Computed values

| compound | space group | method | remark | result |
|---|---|---|---|---|
| Sn16ICl8F55 | Pm | r²SCAN+rVV10 | - | shear modulus 22 GPa; modulus of elasticity in tension 53 GPa |
| BaSiB2Te6 | P1 | HSEsol | - | total magnetic moment per atom 0.00 μB per atom |
| KBiTe2 | R-3m | a calculation of effective masses (r²SCAN on HSE06's structure, without spin-orbit coupling) | - | splitting between the spin-up and spin-down valence band maxima 0.00 eV |
| Ni3S2 | P21/m | r2SCAN meta-GGA | the magnetic order is undecided | largest site-resolved magnetic moment 0.73 μB; magnetization 0.00 T; magnitude of the spin polarization at the Fermi level 0.0 %; energy change from FM to the most stable non-FM ordering -1 meV per magnetic atom |